formula & symmetry & theory & result \\
\hline
CoTi6N4 (cobalt titanium nitride) & Cmcm, no. 63 & r2SCAN & V/N 10.9 Å³/atom \\
Ba2Mo3O10 (barium molybdenum oxide) & C2/m, no. 12 & HSE06 & calculated minimum direct energy gap 1.33 eV \\
Ba3IrIn3 & C2/m & r2SCAN & per-atom electron population of the occupied In(5p) states 2.5; EF-referenced center of mass of the occupied In 5p partial DOS -1.69 eV \\
PaFeH6 & R-3m & r2SCAN shifted to the HSE06 gap & real part of the refractive index at 589 nm with the electric field perpendicular to c 3.11; refractive index along the c axis at 589 nm 3.17 \\
Hf4Fe7Ge6 (hafnium iron germanide) & Im-3m, no. 229 & r2SCAN & calculated band gap 0.00 eV \\
Zr-Ag-In compound ZrAgIn & P-6m2, no. 187 & r2SCAN & average atomic basin volume of zirconium from Bader analysis 17.3 Å3; average atomic basin volume of silver from Bader analysis 22.0 Å3; average atomic basin volume of indium from Bader analysis 22.6 Å3 \\
HfZr3V8 & R3m & r2SCAN & average atomic basin volume of hafnium from Bader analysis 17.2 Å3; average atomic basin volume of zirconium from Bader analysis 16.6 Å3; average atomic basin volume of vanadium from Bader analysis 17.1 Å3 \\
SeOCl2 & P21/c, no. 14 & r2SCAN+rVV10 & formation energy -0.61 eV/atom \\